formula, symmetry, system, method, result
Cd4 S1 Se1 Te2, #6, -, r²SCAN, lattice constant a 7.271 Å; lattice constant b 4.441 Å; lattice constant c 7.696 Å; density 5.452 g/cm³; mean distance to the nearest neighbour 2.652 Å; β of the conventional cell 90.02 °
Cd2 Cl6 Zn1, #12, (010) in-plane biaxial strain of +1.6%, optB86b-vdW, calculated smallest direct gap 3.628 eV